AgAuO4Sr2 in C2/m, Ca at the Sr position (Ca(Sr)), site fraction 1/6 | MACE-MPA-0 (machine-learned potential) | substitution energy: -0.08 eV
Ti2Ag3 in P4/nmm, (110) surface, 7.1 Å film | r²SCAN | average DOS within approximately ±0.2 eV of the Fermi level: 0.697 states/eV per atom | spin polarization near the Fermi level: 34.36 % | highest spin magnetic moment among all atomic sites: 1.351 μB
C3Hf4N in P4/mmm | PET-MAD-S 1.6 (machine-learned potential) | G_VRH: 173.1 GPa | Hill-averaged Young's modulus: 412.3 GPa | C11: 442.8 GPa | C12: 151.1 GPa | C13: 77.69 GPa | C33: 503.5 GPa
CuOPTh(100) slab in P4/nmm, 3.9 Å thin film | r²SCAN | EA: 3.77 eV
Ta2NbMo8 in C2/m, (001) surface, 13.7 Å film | r²SCAN | average DOS within approximately ±0.2 eV of the Fermi level: 0.684 states/eV per atom
AlGaMgS3Se in P1 | GGA-PBEsol | atomic volume: 22.5 A^3/atom
LiNaTe(100) slab in P4/nmm, 9.0 Å thin film | sX-LDA | calculated bandgap energy: 2.31 eV
chalcostibite CuS2Sb, vanadium at the Cu position, site fraction 1/8 | r²SCAN+rVV10 | total magnetization of the cell: 2.074 μB | highest spin magnetic moment among all atomic sites: 1.976 μB
O6PoPtSr in P312 | HSE06 | cell length a: 5.346 angstrom | c-axis lattice parameter: 5.406 angstrom | mass per unit volume: 7.293 g cm⁻³ | mean nearest-neighbour (NN) spacing: 2.058 angstrom | shortest interatomic contact: 1.990 angstrom
L12 MnPt3, Ga at the Mn position (Ga(Mn)), site fraction 1/8 | GGA-PBEsol | substitution energy: -0.46 eV
IK2LaO6 in Fm-3m, N at the O position (N(O)), 16.7% N doping | r²SCAN | total magnetization of the cell: 1 μB | highest spin magnetic moment among all atomic sites: 0.673 μB
B4Co5La2 in Fmmm, Rh at the Co position (Rh(Co)) (site 2 of 3), site fraction 1/15 | TM (remark: doubtful: it includes the strain energy of another functional's geometry) | substitution energy: -0.40 eV
Mg6PtGa2 in P-62m, (10-10) surface, 13.4 Å film | PET-OMat-S (machine-learned potential) | surface energy: 0.77 J m⁻²
Ru12W(001) slab in Im-3, 10.7 Å thin film | r²SCAN | mean nearest-neighbour (NN) spacing: 2.507 angstrom | film thickness (nucleus to nucleus): 9.437 angstrom | shortest interatomic contact: 2.434 angstrom
Mn3PtS8 in R-3m, atomically thin sheet, 1 ML | PBEsol+DMFT | maximum PM-phase persistent d-shell moment: 3.192 μB | largest instantaneous d-electron local moment: 3.419 μB
Ga3In2NiY3(10-10) slab in P-62m, 18.4 Å thin film | r²SCAN+rVV10 | surface energy: 1.15 J m⁻²